Calculated properties

Q: What does DFT-PBE give for ZrSi5N8 in #6 (-1.6% biaxial strain in the (100) plane)?
A: The computed band gap is 2.59 eV.

Q: What does DFT-PBEsol give for Pb2GeSe3 in #164 (P-3m1 order with 33% unlike pairs)?
A: The computed band gap is 0.00 eV.

Task: estimate the optB88-vdW result for NbPt3S6Se2 in #10.
Answer: computed band gap 0.00 eV

Task: estimate the GW (G0W0 from PBE) result for ScYAl2O6 in P-3m1 (-3% biaxial strain in the (0001) plane).
Answer: computed band gap 5.98 eV